Simulation summary

Crystal  Space group  System  Functional  Remark  Highest Γ-point phonon frequency [1/cm]
HfS₂ (hafnium disulfide)  -  two-dimensional structure  DFT (LDA)  without LO-TO splitting  330
rhombohedral Al₃NO₃  R-3m  +2% [0001] uniaxial strain  DFT (PBEsol)  without LO-TO splitting  829
BiGaN2  R-3m  -  MACE-MPA-0 (machine-learned potential)  without LO-TO splitting  435
Ge3Si5  Amm2  +1% biaxial strain in the (100) plane  GFN1-xTB (tight binding)  without LO-TO splitting  426